* 2H-SiC (space group P63mc), started as wurtzite: PBE energy relative to the P63mc phase 3.76 meV atom⁻¹